Computed values

DFT (PBEsol) gives the band of the O-H stretch of hydrogen-bonded OH bonded to Si (mixed with the O-H stretch of hydrogen-bonded OH bonded to Ge; the lower in wavenumber of 2 such; one mode per cell) at the reacting site before the step Ge-O-H* + Hf(NMe2)4 → Ge-O-Hf(NMe2)3* + HNMe2 (earlier: GeCl4 binds at O-H and loses Cl as HCl, then H2O replaces the grafted group's Cl with OH, releasing HCl (three times)) on low-cristobalite SiO$_2$(101) (single-silanol coverage: 4.9 nm⁻²) (1.6 nm² supercell) (remark: such values missed their lab check in r2SCAN+rVV10) a harmonic wavenumber of 3119 cm-1.